Simulation summary

Compound, Theory, Energy relative to the starting structure [eV]
"Si: silicon with 3 B and 1 Ga added, and 3 Si removed, structure fc012e", r²SCAN, -0.80
"AlN: AlN with 1 C and 3 O added, and 1 Al and 2 N removed, in charge state −1, structure be0036", PBEsol, -3.26
"SiC: 4H-SiC with 2 Al, 1 C and 1 N added, and 2 Si removed, in charge state −2, structure c57849", PBEsol, -1.12
"HfO2: monoclinic HfO2 with 1 F, 3 O and 1 Si added, and 1 Hf removed, in charge state −1, structure 18b832", r²SCAN, -2.80
"SiO2: α-quartz with 2 O added, structure bc11dd", r²SCAN, -2.69
"Al2O3: α-Al2O3 with 1 C and 2 Ga added, and 1 Al and 1 O removed, in charge state −1, structure 66447d", PBEsol, -1.58
"GaN: GaN with 1 C, 1 Ga and 1 O added, and 2 N removed, in charge state +1, structure 9a63ea", PBEsol, -0.66
"Ru: the Ru(0001) surface with 1 C and 1 O added, structure 673d98", PBEsol, -1.07